First-principles data

formula	case	theory	remark	result
a-Ga-Zn-O (cation ratio Ga:Zn = 1:2)	Zn atom (bonded to 4 O; 2.83 Å from the defect) at interstitial H (charge -1; as a hydroxyl; nearest metals Ga at 2.4 Å, Ga at 2.6 Å, Zn at 2.6 Å, Zn at 2.8 Å and Zn at 3.0 Å)	HSE06 on r²SCAN geometries	such values missed their lab check; a learned potential made the glass; metals trap two of the electrons, and in HSE06 such forms are almost never as stable as charge +1	⁶⁷Zn quadrupolar coupling constant C_Q -17.4 MHz
amorphous In-Zn oxide (In:Zn = 2:1)	Zn atom (bonded to 4 O; 3.64 Å from the defect) at interstitial H (charge -1; as a hydroxyl; nearest metals Zn at 2.4 Å, In at 2.8 Å, In at 2.9 Å, In at 3.0 Å and In at 3.1 Å)	HSE06 on r²SCAN geometries	such values missed their lab check; a learned potential made the glass; metals trap two of the electrons, and in HSE06 such forms are almost never as stable as charge +1; the sign means little, as η is near 1	⁶⁷Zn quadrupolar coupling constant C_Q -22.9 MHz
amorphous In-Zn oxide (In:Zn = 1:5)	Zn atom (bonded to 4 O at 1.95 to 2.01 Å), defect-free, quenched sample 4	LAK on r²SCAN geometries	such values missed their lab check; a learned potential made the glass	⁶⁷Zn quadrupolar coupling constant C_Q 15.7 MHz
amorphous In-Ga-Zn oxide (In:Ga:Zn = 2:1:2)	Zn atom (bonded to 4 O at 1.87 to 2.17 Å), defect-free, quenched sample 6	LAK on r²SCAN geometries	such values missed their lab check; a learned potential made the glass	⁶⁷Zn quadrupolar coupling constant C_Q 34.0 MHz
a-Ga-Zn-O (cation ratio Ga:Zn = 1:1)	Zn atom (with a share of the trapped electrons; neighbours O at 1.85 and 2.19 Å; nearest metal Ga at 2.41 Å; 3.82 Å from the defect) at interstitial H (charge -1; as a hydroxyl; nearest metals Zn at 2.4 Å, Ga at 2.5 Å, Ga at 2.6 Å, Zn at 2.7 Å and Ga at 3.0 Å)	r²SCAN	such values missed their lab check; a learned potential made the glass; metals trap two of the electrons; includes a lasting rearrangement of the glass	⁶⁷Zn quadrupolar coupling constant C_Q -44.6 MHz; electric-field-gradient (EFG) asymmetry η 0.81
a-InGaZnO (In:Ga:Zn = 1:3:6)	Zn atom (bonded to 4 O; 3.71 Å from the defect) at an O vacancy holding one H (charge -1; as H on metal; the missing O was bonded to 1 In, 1 Ga and 2 Zn; nearest metals Zn at 1.6 Å, Zn at 1.8 Å, Ga at 2.2 Å, In at 2.3 Å and Zn at 2.6 Å)	HSE06 on r²SCAN geometries	such values missed their lab check; a learned potential made the glass; it may ionize in a larger cell; metals trap two of the electrons, and in HSE06 such forms are almost never as stable as charge +1	⁶⁷Zn quadrupolar coupling constant C_Q 22.3 MHz
a-InGaZnO (In:Ga:Zn = 2:1:3)	Zn atom (bonded to 4 O; 3.43 Å from the defect) at interstitial H (charge +1; as a hydroxyl; nearest metals Ga at 2.4 Å, In at 2.5 Å, Zn at 2.6 Å, Zn at 2.7 Å and In at 3.2 Å)	LAK on r²SCAN geometries	such values missed their lab check; a learned potential made the glass; includes a lasting rearrangement of the glass	⁶⁷Zn quadrupolar coupling constant C_Q 24.8 MHz
a-Ga-Zn-O (cation ratio Ga:Zn = 1:5)	Zn atom (bonded to 4 O; 3.39 Å from the defect) at an O vacancy (charge 0; the missing O was bonded to 1 Ga and 3 Zn; nearest metals Ga at 1.4 Å, Zn at 1.7 Å, Zn at 2.0 Å, Zn at 2.3 Å and Zn at 3.4 Å)	HSE06 on r²SCAN geometries	such values missed their lab check; a learned potential made the glass	⁶⁷Zn quadrupolar coupling constant C_Q -11.3 MHz
amorphous In-Ga-Zn oxide (In:Ga:Zn = 1:1:2)	Zn atom (bonded to 4 O at 1.90 to 2.11 Å), defect-free, quenched sample 7	LAK on r²SCAN geometries	such values missed their lab check; a learned potential made the glass	⁶⁷Zn quadrupolar coupling constant C_Q 28.5 MHz
a-In-Zn-O (cation ratio In:Zn = 1:1)	Zn atom (bonded to 5 O; to 4 O without the defect; 3.83 Å from the defect) at an O vacancy with one H 2.2 Å away (charge -1; as H on metal; the missing O was bonded to 2 In and 1 Zn; the metals nearest to the vacant site are Zn at 1.7 Å, In at 1.7 Å, In at 1.9 Å, Zn at 3.1 Å and Zn at 3.5 Å)	LAK on r²SCAN geometries	such values missed their lab check; a learned potential made the glass; it may ionize in a larger cell; metals trap two of the electrons, and in HSE06 such forms are almost never as stable as charge +1	⁶⁷Zn quadrupolar coupling constant C_Q -38.2 MHz
amorphous In-Zn oxide (In:Zn = 1:3)	Zn atom (bonded to 3 O; to 4 O without the defect; 3.04 Å from the defect) at interstitial H (charge -1; as a hydroxyl; nearest metals Zn at 2.4 Å, Zn at 2.9 Å, In at 2.9 Å, Zn at 2.9 Å and In at 3.0 Å)	HSE06 on r²SCAN geometries	such values missed their lab check; a learned potential made the glass; it may ionize in a larger cell; metals trap two of the electrons, and in HSE06 such forms are almost never as stable as charge +1; includes a lasting rearrangement of the glass	⁶⁷Zn quadrupolar coupling constant C_Q 53.0 MHz
a-InGaZnO (In:Ga:Zn = 1:4:1)	Zn atom (bonded to 4 O at 1.92 to 2.04 Å), defect-free, melt-quenched sample 6	r²SCAN with semicore states	such values missed their lab check; a learned potential made the glass	⁶⁷Zn quadrupolar coupling constant C_Q -22.7 MHz